First-principles data

Within PBEsol on HSE06 geometries, B on N's site in BN (F-43m) (charge -1, spin 1/2, about C3v symmetry, nucleus: B with 3 N at 1.55 Å and 1 B at 1.73 Å, 1.73 Å from the atom with the most spin) is found to have an isotropic ¹¹B hyperfine coupling constant of 144 MHz, an A_dip(¹¹B) (A∥ = A_iso + 2A_dip) of 26.1 MHz, a ¹¹B quadrupolar coupling constant CQ of -0.13 MHz and an atomic spin population (Voronoi partitioning) of 0.279 electrons.